rhombohedral lithium metathioborate (space group R3m, #160)
functional: MACE-MPA-0 (machine-learned potential)
atomic volume: 15 Å³/atom

tetragonal ZnSnO$_{2}$ (space group P4mm, #99), P = 4 GPa
functional: SevenNet-0+D3(BJ) (machine-learned potential)
atomic volume: 14 Å³/atom